Simulation summary

| compound | symmetry | system | method | remark | result |
|---|---|---|---|---|---|
| Sr3Ga2O6 | I4/mmm | temperature: 300, grain: 20 | r2SCAN meta-GGA | - | lattice thermal conductivity in its best direction at 300 K by the Boltzmann equation in r2SCAN 6.22 W/(m K); mean lattice thermal conductivity with one isotope of each element at 300 K by the Boltzmann equation in r2SCAN 5.67 W/(m K); share of the heat-carrying phonons' scattering that is by four-phonon collisions at 300 K by the Boltzmann equation in r2SCAN 7.1 %; free path beyond which half of the heat is carried at 300 K by the Boltzmann equation in r2SCAN 16.8 nm; lattice thermal conductivity along a at 300 K by the Boltzmann equation in r2SCAN 6.22 W/(m K); lattice thermal conductivity along b at 300 K by the Boltzmann equation in r2SCAN 6.22 W/(m K) |
| GdMgGaO4 | Pnma | temperature: 300 | r2SCAN meta-GGA | without scattering by spins | lattice thermal conductivity in its best direction at 300 K by the Boltzmann equation in r2SCAN 6.72 W/(m K); mean lattice thermal conductivity with one isotope of each element at 300 K by the Boltzmann equation in r2SCAN 4.75 W/(m K); lattice thermal conductivity along a at 300 K by the Boltzmann equation in r2SCAN 4.14 W/(m K); lattice thermal conductivity along b at 300 K by the Boltzmann equation in r2SCAN 6.72 W/(m K); lattice thermal conductivity along c at 300 K by the Boltzmann equation in r2SCAN 3.25 W/(m K) |
| Mn3FeS6 | P1 | temperature: 300 | r2SCAN meta-GGA | without scattering by spins | lattice thermal conductivity in its best direction at 300 K by the Boltzmann equation in r2SCAN 2.34 W/(m K); mean lattice thermal conductivity with one isotope of each element at 300 K by the Boltzmann equation in r2SCAN 1.97 W/(m K); lattice thermal conductivity along a at 300 K by the Boltzmann equation in r2SCAN 1.68 W/(m K); lattice thermal conductivity along b at 300 K by the Boltzmann equation in r2SCAN 2.28 W/(m K); lattice thermal conductivity along c at 300 K by the Boltzmann equation in r2SCAN 1.81 W/(m K) |
| wurtzite GaP | - | - | r2SCAN meta-GGA | - | lattice thermal conductivity in its best direction at 300 K by the Boltzmann equation in r2SCAN 110.96 W/(m K) |
| MgZnTeSe | R3m | - | r²SCAN+rVV10 | - | lattice thermal conductivity in its best direction at 300 K by the Boltzmann equation in r2SCAN 14.99 W/(m K) |
| CdSbP | C2 | - | r²SCAN+rVV10 | - | lattice thermal conductivity in its best direction at 300 K by the Boltzmann equation in r2SCAN 3.31 W/(m K) |
| Cu2InAlSe4 | I-4 | - | r²SCAN+rVV10 | - | lattice thermal conductivity in its best direction at 300 K by the Boltzmann equation in r2SCAN 5.53 W/(m K) |
| ordered CdTe0.25S0.75 | I-42m | temperature: 300 | r²SCAN+rVV10 | - | lattice thermal conductivity in its best direction at 300 K by the Boltzmann equation in r2SCAN 4.74 W/(m K); mean lattice thermal conductivity with one isotope of each element at 300 K by the Boltzmann equation in r2SCAN 4.62 W/(m K); share of the heat-carrying phonons' scattering that is by four-phonon collisions at 300 K by the Boltzmann equation in r2SCAN 27.8 %; free path beyond which half of the heat is carried at 300 K by the Boltzmann equation in r2SCAN 118.7 nm; lattice thermal conductivity along a at 300 K by the Boltzmann equation in r2SCAN 4.74 W/(m K); lattice thermal conductivity along b at 300 K by the Boltzmann equation in r2SCAN 4.74 W/(m K) |